Calculated properties

Compound & Symmetry & Case & Functional & Remark & E$_{a}$ of W net-transport diffusivity (not tracer) at 300 °C, ⊥ c [eV] & log10 of the mass-transport (not tracer) diffusion coefficient of W in cm²/s at 100 °C in the basal plane & log10 of the mass-transport (not tracer) diffusion coefficient of W in cm²/s at 300 °C in the basal plane & log10 of the mass-transport (not tracer) diffusion coefficient of W in cm²/s at 400 °C in the basal plane \\
\hline
tungsten disilicide & I4/mmm, no. 139 & off-stoichiometric, +0.2 at.% W & RPBE + transition-state theory with r²SCAN vibrations & the same calculation in r2SCAN missed its lab check on diffusion in compounds; may not be converged with the cell's size; a lower path may exist & 1.12 & -20.1 & -14.8 & -13.4 \\